compound  symmetry  method  inverse range of the screening [Å⁻¹]
Ba3ZnNb2O9  P-3m1  a fit to the RPA's screening (on r2SCAN's bands)  1.42
AgZnGaS3  Cm  a fit to the RPA's screening (on r2SCAN's bands)  1.28